Computed values

Q: What does PBEsol + transition-state theory with r²SCAN vibrations give for the point defect V_Cu in CuAl [C2/m, no. 12] (β = 125°) (remark: the same calculation in r2SCAN missed its lab check on diffusion in compounds; the path runs obliquely to this direction)?
A: The lg D of the migrating defect in the [001] direction (c axis), D in cm² s⁻¹, 300 °C is -12.7.

Q: What does r²SCAN + transition-state theory with r²SCAN vibrations give for the silicon vacancy on the (001)-oriented surface of C49-structured TiSi2 with both Si and Ti in the terminating layer (non-reconstructed surface) (remark: this method missed its lab check on pure metals' adatoms; this ideal face wouldn't be stable in equilibrium)?
A: The log10 D_defect (cm²/s) at 300 °C, ∥ [100] is -9.9, the log10 of the surface-layer thickness–diffusivity product for mass transport (δD, cm^3 s^-1), 100 °C, along [100], at exact stoichiometry is -34.6, the log10 of the surface-layer thickness–diffusivity product for mass transport (δD, cm^3 s^-1), 300 °C, along [100], at exact stoichiometry is -26.1 and the log10 of the surface-layer thickness–diffusivity product for mass transport (δD, cm^3 s^-1), 400 °C, along [100], at exact stoichiometry is -23.7.

Task: estimate the r²SCAN + transition-state theory with r²SCAN vibrations result for an adatom of zirconium on the CrB-type ZrAl(001) surface terminated by both Al and Zr atoms (non-reconstructed surface) (remark: this method missed its lab check on pure metals' adatoms; its lowest form is Zr on Al's site plus Al adatom; a lower path may exist; may include the magnetism of the slab's underside; uses lower magnetic states in which it wasn't relaxed; this ideal face wouldn't be stable in equilibrium).
Answer: log10 of the in-plane defect diffusivity perpendicular to [100] in cm²/s at 300 °C -20.5

Q: What does RPBE + transition-state theory with r²SCAN vibrations give for an adatom of silicon on the FeB-type HfSi(001) surface terminated by both Hf and Si atoms (bulk-terminated, minimum-surface-energy termination) (remark: the same calculation in r2SCAN missed its lab check on pure metals' adatoms; a lower path may exist; this ideal face wouldn't be stable in equilibrium)?
A: The log10 of the in-plane defect diffusivity perpendicular to [010] in cm²/s at 300 °C is -15.6.